First-principles data

At the B2GP-PLYP-D3(BJ)//ωB97X-D3(BJ) level, gaseous CoF4⁺ (septet, cation of: cobalt tetrafluoride) (remark: the triplet is spin-contaminated, so the true gap may differ much; a ground state's spin is unsure) shows an electronic energy of the triplet relative to the septet of 0.30 eV.